## hexagonal La2YLuO6 (space group P-6m2)
SevenNet-l3i5+D3(BJ) (machine-learned potential) results
Voigt–Reuss–Hill shear modulus: 34.57 GPa
E_Hill: 92.93 GPa
C11: 128.2 GPa
C12: 87.95 GPa
C13: 43.70 GPa
C33: 318.2 GPa

## orthorhombic WCrB2 (space group Amm2)
HISS results
calculated electronic band gap: 0.00 eV